PBE run on SiTi (Fm-3m), -1% biaxial strain in the (001) plane finished: ρ_calc = 3.876 g/cm^3, average nearest-neighbor distance = 2.523 Å, smallest first-neighbour distance of silicon = 2.523 Å, d_max from Si to its first coordination shell = 2.557 Å, ε_⊥ (normal to the (001) plane) = 0.352 %; vs experimental value: unstrained SiTi (Pnma): density 4.32 g/cm³ (X-ray)